Simulation summary

Within PBEsol, CuInSn in R-3m is found to have an electronic DOS in a window of about ±0.4 eV centered on the Fermi energy of 0.373 states/eV per atom.
Within r2SCAN-L, Pd<sub>Nb</sub><sup>0</sup> in Nb<sub>2</sub>Pd<sub>9</sub>Sb in P4/mmm (24-atom host supercell) is found to have an electronic DOS in a window of about ±0.4 eV centered on the Fermi energy of 0.545 states/eV per atom.
Se<sub>S</sub> in InSbS in C2/m (1 out of 12) was studied in HSE06+D3(BJ) (remark: doubtful: it includes the strain energy of another functional's geometry), where its ΔE<sub>sub</sub> equals 0.22 eV.
The (001) surface of α-cristobalite BeF2 in P41212 (9.9 Å film) was studied in v2-sregTM, where its IP equals 9.52 eV.
Sc<sub>6</sub>As<sub>5</sub>Se in C2/m was studied in HSE06, where its atomic volume equals 20.4 Å³ per atom.
An atomically thin sheet of La<sub>2</sub>SnI<sub>2</sub> in P-3m1 (1 monolayer) was studied in HSEsol, where its theoretical bandgap equals 0.53 eV.
Within PBEsol, Sc<sub>Zr</sub><sup>0</sup> in Sc<sub>4</sub>ZrCu in P4/mmm (24-atom host supercell) is found to have an electronic DOS in a window of about ±0.4 eV centered on the Fermi energy of 1.371 states/eV per atom.
a (11-20)-oriented Y<sub>5</sub>N surface in R-3m (d<sub>slab</sub> = 6.9 Å) was studied in PBEsol, where its electronic DOS in a window of about ±0.2 eV centered on the Fermi energy equals 1.405 states/eV per atom.